{"compound": "SnHgS2", "space_group": "P-3m1", "method": "DFT-PBEsol", "shear modulus (Hill average) [GPa]": 13.79, "Young's modulus (Hill average) [GPa]": 34.61, "elastic constant C11 [GPa]": 84.44, "elastic constant C12 [GPa]": 23.61, "elastic constant C13 [GPa]": 7.57, "elastic constant C33 [GPa]": 20.22}
{"compound": "Lu2FeZnO6", "space_group": "R-3, rhombohedral", "method": "mBEEF", "largest spin moment on one atom [μB]": 1.771}
{"compound": "LaHfAs2", "space_group": "R-3m, rhombohedral", "method": "r2SCAN+rVV10", "volume [Å³/atom]": 23.7}
{"compound": "MgSc2Pd3", "space_group": "P4/mmm", "system": "+1.2% uniaxial strain along [110]", "method": "mBEEF", "volume [Å³/atom]": 17.3}